In7P2As3Sb2 (R3m) | optB86b-vdW (remark: doubtful: it includes the strain energy of another functional's geometry) | energy of formation -0.11 eV/atom
Nb3TiC2N2 (Pmm2) | r2SCAN+SOC (remark: doubtful: it includes the strain energy of another functional's geometry) | energy of formation -1.08 eV/atom
Zr4S5Se3 (Pm) | BEEF-vdW | energy of formation -1.52 eV/atom
PbZn4Se3Te2 (R3m) | PET-MAD-S 1.6 (machine-learned potential) | energy of formation -0.64 eV/atom
Ca-Cu-Sn compound Ca2Cu2Sn (Cmmm) | DFT-r2SCAN (remark: doubtful: it relaxed to a cell whose proportions differ from the given one's by over 8%) | energy of formation -0.34 eV/atom
NbW2MoB4 (niobium tungsten molybdenum boride) (Amm2) | DFT-PBEsol | energy of formation -0.58 eV/atom
HfSiO4 (P4/nbm) | DFT-r2SCAN (remark: doubtful: two programs disagree under PBEsol) | energy of formation -3.31 eV/atom; vs lab value: HfSiO4 (hafnon (zircon structure), I41/amd): formation enthalpy -2050.6 kJ/mol (298 K, drop solution calorimetry)
Li2ZnAsS4 (I-42m) | r2SCAN+SOC (remark: doubtful: it includes the strain energy of another functional's geometry) | energy of formation -0.80 eV/atom